Compound & Space group & Case & Method & Remark & Isotropic ²⁹Si hyperfine coupling a [MHz] & Axial ²⁹Si hyperfine coupling b (A∥ = a + 2b) [MHz] \\
\hline
Si (silicon) & - & O-Se pair ($\mathrm{O_{i}}$–$\mathrm{Se_{Si}}$), charge +1, spin 1/2, about Cs symmetry, nucleus: Si with 3 Si at 2.34 Å and 1 Se at 2.43 Å, 4.22 Å from the atom with the most spin & DD-PBE0 on HSE06 geometries & probably depends on the cell's size; the isotropic part lacks core polarization & -4.65 & -6.81 \\
4H-SiC & P63mc & vanadium (V, which isn't a vacancy) on Si's site, 4H polytype, charge 0, spin 1/2, on the quasi-cubic site of Si, about Cs symmetry, nucleus: Si with 4 C at 1.87 to 1.89 Å, 3.09 Å from the atom with the most spin, mean of 2 alike, the lower in isotropic coupling's size of 2 such & PBEsol on HSE06 geometries & a mean over unlike nuclei or directions; not a gapped ground state in this method; the isotropic part lacks core polarization & -12.0 & -0.49 \\